Q: What does HSE06 hybrid DFT give for the complex formed by a W atom occupying a Hf lattice site and an Al atom occupying a Hf lattice site in HfZrO<sub>4</sub> (HZO) (Pc) (polar orthorhombic phase, Hf and Zr in alternate (001) planes, charge -1, spin 1, about C1 symmetry, nucleus: W with 7 O at 1.98 to 2.31 Å, part of the defect and with the most spin) (remark: transition-metal guests' couplings missed their lab check; the orbital term is left out, and may be large; the isotropic part lacks core polarization; in a test radical the isotropic part was over 25% off the all-electron value)?
A: The anisotropic ¹⁸³W hyperfine coupling constant b (A∥ = a + 2b) is 10.1 MHz.